Simulation summary

1. amorphous AlN, one Ne atom: r2SCAN on r2SCAN+rVV10 geometries (remark: not checked against measurements; a learned potential made the glass) barrier to permeation (highest point of the easiest path through the glass, relative to the free gas, median over 5 cells) 4.15 eV
2. densified amorphous SiO2, one NH3 molecule, at one cell's bottleneck, in a ring of 8 Si and 8 O atoms, centred 1.74 Å from the nearest atom of the undisturbed glass, closest contact H to O 1.82 Å: PBE0-D3(BJ) on r2SCAN+rVV10 geometries (remark: not checked against measurements; the glass is a bond-switching model; one of the path's saddles is unconfirmed, so the barrier may be too low; a lower path may be missing) barrier to permeation (highest point of the easiest path through the glass, relative to the free gas) 0.95 eV, barrier to diffusion (highest point of the easiest path through the glass, relative to the lowest site) 1.55 eV
3. porous carbon-doped oxide (SiCOH) with a methyl-to-silicon ratio of 2:3 (Si27C18O45H54 supercell), one H2 molecule: PBE0-D3(BJ) on r2SCAN+rVV10 geometries (remark: not checked against measurements; the glass is a bond-switching model; in some cells a lower path may be missing, or the gas only turns or shifts at the saddle, or the top is approximate, as no saddle converged, or one of the path's saddles is unconfirmed, so the barrier may be too low) barrier to permeation (highest point of the easiest path through the glass, relative to the free gas, median over 5 cells) -0.07 eV, barrier to diffusion (highest point of the easiest path through the glass, relative to the lowest site, median over 5 cells) 0.05 eV
4. hydrogenated amorphous carbon (a-C:H, 36 at.% H, C96H54 cell), one Kr atom, one simulation cell's bottleneck, ring of 24 C atoms, centered 1.75 Å from the closest atom of the pristine glass, closest contact Kr···H = 2.17 Å: rev-vdW-DF2 on r2SCAN+rVV10 geometries (remark: not checked against measurements; the glass is a bond-switching model) barrier to permeation (highest point of the easiest path through the glass, relative to the free gas) 2.30 eV, barrier to diffusion (highest point of the easiest path through the glass, relative to the lowest site) 2.56 eV
5. phosphosilicate glass with one P to eight Si (modelled as Si32P4O74), one CO molecule, at one cell's bottleneck, centred 2.21 Å from the nearest atom of the undisturbed glass, closest contact O to O 2.53 Å: r2SCAN+rVV10 (remark: not checked against measurements; the glass is a bond-switching model) barrier to permeation (highest point of the easiest path through the glass, relative to the free gas) 0.71 eV, barrier to diffusion (highest point of the easiest path through the glass, relative to the lowest site) 1.04 eV, zero-point correction to the barrier to permeation 0.05 eV
6. organosilicate glass (SiCOH) with CH3/Si = 1/3 (Si30C10O55H30 model), one Cl2 molecule, single-cell bottleneck, center-to-nearest-atom distance 0.96 Å in the pristine glass, closest approach 2.58 Å between Cl and H: r2SCAN on r2SCAN+rVV10 geometries (remark: not checked against measurements; the glass is a bond-switching model; a lower path may be missing) barrier to permeation (highest point of the easiest path through the glass, relative to the free gas) 0.80 eV, barrier to diffusion (highest point of the easiest path through the glass, relative to the lowest site) 1.04 eV
7. a-Si:H (10% H, H12Si108 cell), one HF molecule, at the bottleneck of one cell, 11-membered Si ring, centered 1.46 Å from the nearest atom of the unperturbed glass, shortest contact H–H 1.22 Å: rev-vdW-DF2 on r2SCAN+rVV10 geometries (remark: not checked against measurements; a learned potential made the glass; for the intact gas, which may also react with the glass; a lower path may be missing) barrier to permeation (highest point of the easiest path through the glass, relative to the free gas) 1.10 eV, barrier to diffusion (highest point of the easiest path through the glass, relative to the lowest site) 1.30 eV
8. fluorinated silicate glass (SiOF) containing 7 at.% F (Si36F8O68 cell), one NH3 molecule, passing through a ring of 8 Si and 8 O at one periodic cell's bottleneck, centred 2.28 Å from the nearest atom of the undisturbed structure, closest contact 2.07 Å between H of the gas and O of the glass: r2SCAN on r2SCAN+rVV10 geometries (remark: not checked against measurements; the glass is a bond-switching model) barrier to permeation (highest point of the easiest path through the glass, relative to the free gas) 0.33 eV, barrier to diffusion (highest point of the easiest path through the glass, relative to the lowest site) 0.74 eV
9. SiOCN glass (H atomic fraction 11%, model stoichiometry Si40O40N18C10H14), one NH3 molecule, at the bottleneck of one simulation cell, within a ring of 7 Si, 2 N and 5 O, centered 1.31 Å from the nearest atom of the unperturbed glass, shortest contact H···O 1.53 Å: PBE0-D3(BJ) on r2SCAN+rVV10 geometries (remark: not checked against measurements; the glass is a bond-switching model) barrier to permeation (highest point of the easiest path through the glass, relative to the free gas) 0.99 eV, barrier to diffusion (highest point of the easiest path through the glass, relative to the lowest site) 1.81 eV
10. non-crystalline SiO2 with 1 mol of OH per 6 mol of Si (simulation cell Si36O75H6), one He atom, single-cell bottleneck, center-to-nearest-atom distance 2.49 Å in the pristine glass, closest approach 2.55 Å between He and O: rev-vdW-DF2 on r2SCAN+rVV10 geometries (remark: not checked against measurements; the glass is a bond-switching model) barrier to permeation (highest point of the easiest path through the glass, relative to the free gas) 0.08 eV, barrier to diffusion (highest point of the easiest path through the glass, relative to the lowest site) 0.14 eV
11. amorphous HfAl2O5, one He atom, at one cell's bottleneck, in a ring of 4 Al, 2 Hf and 6 O atoms, centred 1.55 Å from the nearest atom of the undisturbed glass, closest contact He to O 2.06 Å: r2SCAN+rVV10 (remark: not checked against measurements; a learned potential made the glass) barrier to permeation (highest point of the easiest path through the glass, relative to the free gas) 1.15 eV, barrier to diffusion (highest point of the easiest path through the glass, relative to the lowest site) 0.77 eV, zero-point correction to the barrier to permeation 0.06 eV
12. amorphous Si4O5N2, one He atom, at one cell's bottleneck, in a ring of 6 Si, 3 N and 3 O atoms, centred 2.04 Å from the nearest atom of the undisturbed glass, closest contact He to O 2.27 Å: r2SCAN+rVV10 (remark: not checked against measurements; a learned potential made the glass) barrier to permeation (highest point of the easiest path through the glass, relative to the free gas) 0.33 eV, barrier to diffusion (highest point of the easiest path through the glass, relative to the lowest site) 0.37 eV, zero-point correction to the barrier to permeation 0.05 eV
13. a-HfO2, one N2 molecule, passing through a ring of 4 Hf and 4 O at one periodic cell's bottleneck, centred 1.88 Å from the nearest atom of the undisturbed structure, closest contact 2.24 Å between N of the gas and O of the glass: r2SCAN+rVV10 (remark: not checked against measurements; a learned potential made the glass; bonds of the glass change; for the intact gas, which may also react with the glass; a lower path may be missing) barrier to permeation (highest point of the easiest path through the glass, relative to the free gas) 4.06 eV, barrier to diffusion (highest point of the easiest path through the glass, relative to the lowest site) 2.73 eV, zero-point correction to the barrier to permeation 0.06 eV
14. organosilicate glass (SiCOH) with 25% of its bridges as Si-CH2-Si (Si32C16O48H32 model), one N2 molecule: r2SCAN on r2SCAN+rVV10 geometries (remark: not checked against measurements; the glass is a bond-switching model; in some cells the top is approximate, as no saddle converged) barrier to permeation (highest point of the easiest path through the glass, relative to the free gas, median over 5 cells) 0.78 eV, barrier to diffusion (highest point of the easiest path through the glass, relative to the lowest site, median over 5 cells) 0.83 eV
15. amorphous silicon oxycarbide with 9% C and no H (modelled as Si42C10O64), one N2 molecule: r2SCAN+rVV10 (remark: not checked against measurements; the glass is a bond-switching model; for the intact gas, which may also react with the glass; in some cells the top is approximate, as no saddle converged) barrier to permeation (highest point of the easiest path through the glass, relative to the free gas, median over 5 cells) 0.61 eV, barrier to permeation with zero-point energy (highest point of the easiest path through the glass, relative to the free gas, median over 5 cells) 0.66 eV, barrier to diffusion (highest point of the easiest path through the glass, relative to the lowest site, median over 5 cells) 0.92 eV, barrier to diffusion with zero-point energy (highest point of the easiest path through the glass, relative to the lowest site, median over 5 cells) 0.95 eV
16. borophosphosilicate glass with a 3:2:14 molar ratio of boron to phosphorus to silicon (model composition Si28B6P4O75), one triplet O2 molecule, at one cell's bottleneck, in a ring of 5 Si, 1 B, 1 P and 7 O atoms, centred 1.99 Å from the nearest atom of the undisturbed glass, closest contact O to O 2.50 Å: r2SCAN+rVV10 (remark: not checked against measurements; the glass is a bond-switching model; the search can miss sites where the gas takes an electron or reacts) barrier to permeation (highest point of the easiest path through the glass, relative to the free gas) 0.46 eV, barrier to diffusion (highest point of the easiest path through the glass, relative to the lowest site) 0.71 eV, zero-point correction to the barrier to permeation 0.05 eV